DFT-PBEsol gives Pb2Si4C3Ge3 (Cm, monoclinic) an average bond length from Pb to its 2 closest atoms of 2.772 angstrom.